Crystal & Symmetry & System & Functional & Strain normal to the (0001) plane [%] \\
\hline
HfZrPtS$_{6}$ & P3m1, No. 156 & +2.25% isotropic strain within the (0001) plane & r²SCAN+D3(BJ) & -1.546 \\
TiSe$_{2}$ & P6$_{3}$mc, No. 186 & -0.8% isotropic strain within the (0001) plane & r²SCAN+D3(BJ) & 0.403 \\
D019 Ni$_{3}$Sn & - & +1.6% isotropic strain within the (0001) plane & r2SCAN & -1.173 \\
InAl$_{4}$N$_{5}$ & R$\bar{3}$m, No. 166 & +0.8% isotropic strain within the (0001) plane & r2SCAN & -0.189 \\
LaAl$_{2}$Si$_{2}$ & P$\bar{3}$m1, No. 164 & +1% isotropic strain within the (0001) plane & r2SCAN & -0.782 \\
Pb$_{4}$CdSTe$_{4}$ & R$\bar{3}$m, No. 166 & +1.6% isotropic strain within the (0001) plane & HSE06 & -1.679 \\
Ti$_{2}$Se$_{3}$ & R$\bar{3}$c, No. 167 & +0.5% isotropic strain within the (0001) plane & r2SCAN & -0.382 \\
2H-WSe2 & P63/mmc & +0.75% biaxial strain in the (0001) plane & r²SCAN+D3(BJ) & -0.293 \\